Computed values

- BaCaMg in I4mm: AM05 density of states N(E) averaged over approximately E_F ± 0.4 eV 1.122 states/eV per atom
- Cr3Au5 in Cmmm: r2SCAN+rVV10 (remark: not the ground state) heat of formation 0.02 eV/atom
- PtPdNi2 in P4mm, Ni-site Fe (next to 8 Ni and 4 Pt), 1 in 16: r2SCAN unit-cell parameter a 2.696 angstrom, lattice constant c 7.154 angstrom, average distance from the dopant site to its 12 nearest neighbors 2.581 angstrom, relative change in volume per atom 0.375 %
- Ga2V2O7 in C2/m: LDA maximum spin magnetic moment on a single atom 0.922 μ_B
- HfNb2Pd15Si3 in Cmmm: PBEsol heat of formation -0.64 eV/atom
- Na2LiRhH6 in Fm-3m, (110) surface, 10.2 Å film: r2SCAN electron affinity χ 2.47 eV
- Ca2Pd2Cu in Immm, neutral missing Pd atom, 30-atom cell, from the pure elements: PBEsol ΔE_f 1.81 eV
- Ni8Sn2Sb in Immm: r2SCAN+rVV10 mean atomic volume 13.2 A^3/atom
- V2CrPd in Ama2: PBEsol density of states N(E) averaged over approximately E_F ± 0.4 eV 1.275 states/eV per atom, spin polarisation of the electronic states near the Fermi level -6.04 %, Hill shear modulus 86.34 GPa, E_Hill 225.5 GPa, highest Gamma-point phonon wavenumber of the calculated cell 284.4 1/cm, maximum spin magnetic moment on a single atom 1.166 μ_B
- potassium metatantalate in R-3, (11-20) surface, 10.9 Å film: PBEsol ionization potential (IP) 6.54 eV
- Cd5ZnS5Se in Cm, neutral interstitial Li, 36-atom cell: r2SCAN largest displacement magnitude among host-lattice atoms 0.134 angstrom
- LiVF6 in C2/m, F-site O (site 2 of 2), 16.7% O: AM05 cell spin magnetic moment 1 μ_B, maximum spin magnetic moment on a single atom 0.740 μ_B
- lutetium disilicate in C2/m, Si-site Rh, 1 in 6: PBEsol cell spin magnetic moment 1 μ_B, maximum spin magnetic moment on a single atom 0.462 μ_B
- Ru2Ni5Ge2Si2 in P3m1, Co substituting for Ni (next to 1 Ge, 3 Ni, 6 Ru and 4 Si), 1 in 15: PBEsol density of states N(E) averaged over approximately E_F ± 0.4 eV 0.636 states/eV per atom
- Ti2VSi3 in Amm2: PBEsol (remark: without LO-TO splitting) highest-frequency Γ mode without LO–TO splitting 411 1/cm
- Cd3Zn2Se2Te3 in R3m: HISS calculated energy band gap 1.52 eV
- β-cristobalite silicon(IV) oxide in I-42d, Si-site Zn, 1 in 8: HLE16 cell spin magnetic moment 2 μ_B, maximum spin magnetic moment on a single atom 0.421 μ_B
- Ag3AsO4 in P-43n, Pt substituting for Ag, 1 in 12: PBEsol density of states N(E) averaged over approximately E_F ± 0.4 eV 0.057 states/eV per atom
- B4PAs2Sb in R3m: r2SCAN heat of formation -0.01 eV/atom
- InAlAsSb in P3m1, In-site Mg (next to 1 As and 3 Sb), 1 in 8: HSE06 (remark: doubtful) cell spin magnetic moment 0.000 μ_B, maximum spin magnetic moment on a single atom 0.000 μ_B
- Si8Ge3Sn5 in P1, neutral missing Si atom (site 6 of 8), 32-atom cell, from the pure elements: PBEsol (remark: doubtful: a label or description may not fit the structure that was computed) ΔE_f 1.27 eV
- IrRh2Ni2Al5 in R3m: PBEsol calculated energy band gap 0.00 eV
- Zr2VAl3 in R-3m, neutral Al vacancy, 24-atom cell: LDA density of states N(E) averaged over approximately E_F ± 0.4 eV 0.928 states/eV per atom
- HfTa3C3 in R3m, Ta-site W (site 3 of 3), 1 in 12: HSE06 density of states N(E) averaged over approximately E_F ± 0.4 eV 0.289 states/eV per atom
- LaYAgZn in F-43m, Li substituting for Ag, 1 in 8: PBEsol energy of substitution 0.58 eV
- Pd3Bi in Pmma, Bi-site Si (site 2 of 2), 1 in 8: rMS-RPBEl density of states N(E) averaged over approximately E_F ± 0.4 eV 0.586 states/eV per atom
- barium fluorotitanate in R-3m, (11-20) surface, 7.4 Å film: PBEsol electron affinity χ 4.37 eV
- Ti3Cu4 in I4/mmm, Ti-site Cd (10-fold site), 1 in 15: r2SCAN energy of substitution 0.89 eV
- BaMnWO6 in P312, (11-20) surface, 7.6 Å film: r2SCAN maximum spin magnetic moment on a single atom 2.630 μ_B
- monoclinic lanthanum orthotantalate, (0 0 1) surface, 3.8 Å film: PBEsol ionization potential (IP) 5.97 eV
- Ta3WS7Se in Cm, S-site I (site 6 of 7), 1 in 21: LDA density of states N(E) averaged over approximately E_F ± 0.4 eV 0.497 states/eV per atom
- Pt2Te3 in C2/m, Pt-site W (next to 3 Pt and 3 Te), 1 in 12: HSE06 (remark: doubtful: it includes the strain energy of another functional's geometry) energy of substitution 2.25 eV